Simulation summary

InAs (F-43m, no. 216) (under a constant hydrostatic pressure of 8 GPa, in tension along [100], other stresses relaxed, stress and strain counted from the hydrostatic state) was studied in r2SCAN (remark: past the first instability in r2SCAN), where its lateral strain ε<sub>lat</sub> normal to the plane containing the load axis and [010] at 20% longitudinal tensile strain equals -6.7 %, its lateral strain ε<sub>lat</sub> normal to the plane containing the load axis and [010] at 22.5% longitudinal tensile strain equals -7.4 %, its lateral strain ε<sub>lat</sub> normal to the plane containing the load axis and [010] at 25% longitudinal tensile strain equals -8.2 %, its lateral strain ε<sub>lat</sub> normal to the plane containing the load axis and [010] at 27.5% longitudinal tensile strain equals -9.0 %, its lateral strain ε<sub>lat</sub> normal to the plane containing the load axis and [010] at 30% longitudinal tensile strain equals -10.0 % and its lateral strain ε<sub>lat</sub> normal to the plane containing the load axis and [010] at 31.2% longitudinal tensile strain equals -10.6 %.